{"compound": "BiCl5", "space_group": "No. 194", "method": "HSE06+D3", "electron effective mass m* [m0]": 0.41}
{"compound": "NiPdCoSi6", "space_group": "No. 156", "method": "DFT (r2SCAN)", "DOS near E_F (about ±0.2 eV) [states/eV per atom]": 0.168}
{"compound": "PtHf3S2Se6", "space_group": "No. 10", "system": "-1% uniaxial strain along [010]", "method": "HSE06+D3", "calculated direct gap E_g,dir [eV]": 0.885, "strain energy [meV per atom]": 1.074, "axial stress under uniaxial loading (tensile positive) [GPa]": -1.376}
{"compound": "COS", "space_group": "R3m", "method": "PET-OMat-S+D3(BJ) (machine-learned potential)", "atomic volume [Å3/atom]": 21.2}
{"compound": "CdTeSe2", "space_group": "No. 12", "method": "optB88-vdW", "elastic Debye temperature θ_D [K]": 196.9}
{"compound": "TaCs2Br6", "space_group": "No. 225", "method": "SevenNet-l3i5 (machine-learned potential)", "bulk elastic modulus [GPa]": 9}
{"compound": "Sn2VS4Se2", "space_group": "No. 8", "system": "spins alternating (001) planes", "method": "r2SCAN+D3(BJ)", "total magnetic moment per atom [μB/atom]": 0.00}
{"compound": "Ni2SSe2", "space_group": "No. 166", "system": "at 6 GPa", "method": "r2SCAN+rVV10", "DOS near E_F (about ±0.2 eV) [states/eV per atom]": 0.576}